Simulation summary

[PBE+D3(BJ)] ordered BiSbSe1.5Te1.25S0.25 (Pm): heat of formation = -0.29 eV/atom
[r²SCAN+D3(BJ)] GaAlP2 (R3m), Te substituting for P (next to 3 Al and 1 Ga), under +4.5% of biaxial strain in the (0001) plane ({111} on the underlying cubic axes), 1 in 14 (remark: doubtful: it includes the strain energy of another functional's geometry): ΔE_sub = 1.17 eV